Simulation summary

Formula & Space group & Method & Calculated band gap [eV] \\
\hline
C4 Nb3 Ta1 & Pm$\bar{3}$m & r²SCAN & 0.00 \\
Al3 Ir2 Mg1 & P4/mmm & HSE & 0.00 \\
Au2 Cu1 In3 Ni3 Pd3 & P$\bar{1}$ & mBEEF & 0.00 \\
AlGeTe3 & P-31m & r²SCAN+rVV10 & 1.36 \\